Simulation summary

Formula, Symmetry, System, Functional, Remark, Result
Ba2MgF6, I4/mmm, "(100) surface, 6.0 Å film", HSE06, -, theoretical smallest direct gap 7.944 eV
Mn4SnO8, C2/m, -, PBEsol+U, not the ground state, largest spin moment on one atom 3.901 μB